orthorhombic LaEuCo<sub>2</sub>O<sub>6</sub> (Pmn2<sub>1</sub>, #31) by r²SCAN => elastic shear modulus 93 GPa, E 239 GPa
tetragonal Nb<sub>3</sub>B<sub>2</sub> (P4/mbm, #127) by r²SCAN => elastic shear modulus 176 GPa, E 426 GPa
tetragonal NdBi<sub>2</sub>O<sub>4</sub>Cl (P4/mmm, #123) by r2SCAN+rVV10 => elastic shear modulus 39 GPa, E 100 GPa
hexagonal ScCo<sub>3</sub>BeB (P6/mmm, #191) by r²SCAN => elastic shear modulus 68 GPa, E 178 GPa
orthorhombic VCr<sub>2</sub>Si<sub>6</sub> (C222, #21) by r²SCAN => elastic shear modulus 171.2 GPa, E 401 GPa
rhombohedral SrNbN<sub>2</sub> (R-3m, #166), spin polarisation off by PBE => elastic shear modulus 121 GPa, E 296 GPa
KCuO (I4/mmm) by r2SCAN+rVV10 => elastic shear modulus 16 GPa, E 42 GPa
monoclinic Ti<sub>2</sub>WO<sub>7</sub> (P2<sub>1</sub>/m, #11) by r2SCAN+rVV10 => elastic shear modulus 64 GPa, E 160 GPa